Computed values

Crystal  Symmetry  Case  Functional  Remark  Surface energy σ [J/m^2]
KSnSb  P63mc  (0001) surface  r2SCAN+rVV10  may be polar  0.68
CrCu₈In₇S₈Se₈(101̄) surface  C2, no. 5  -  DFT (r2SCAN)  -  0.46
As₂PdY₂(101̄0) surface  P6₃mc, no. 186  -  DFT (r2SCAN)  -  1.22
Ag₂Ca₃Cu(101) surface  Pnma, no. 62  -  r2SCAN+rVV10  -  0.68
Te₃ThTl₂(101̄) surface  C2/m, no. 12  -  r2SCAN+rVV10  -  0.40
N₃ZnZr₆(301̄) surface  P2₁/m, no. 11  -  DFT (r2SCAN)  -  1.70
O₉Sr₂V₃(110) surface  Cc, no. 9  -  DFT (r2SCAN)  -  0.77
AlB2-type Ni₂Th(0001) surface  -  non-spin-polarized  DFT (r2SCAN)  -  1.64
AsHgRb(112̄3) surface  P6₃/mmc, no. 194  -  DFT (r2SCAN)  perhaps lowered by a distortion  0.31
Cu₃La₃Pd(001) surface  Cmcm, no. 63  -  DFT (r2SCAN)  -  0.94
TaWB  Cmcm  (111) surface  DFT (r2SCAN)  -  3.36
B₁₆MnW₁₅(110) surface  C2, no. 5  -  DFT (r2SCAN)  -  3.00
Cu₂MgS₄Si(120) surface  Pmn2₁, no. 31  -  r2SCAN+rVV10  -  0.50
Ca3SnSe4  R-3m  (0001) surface  r2SCAN+rVV10  may be polar  1.77
Ge₃PdSr(111) surface  I4mm, no. 107  -  DFT (r2SCAN)  -  0.84
AuAsN2  I-42d  (116) surface  DFT (r2SCAN)  perhaps lowered by a distortion  0.40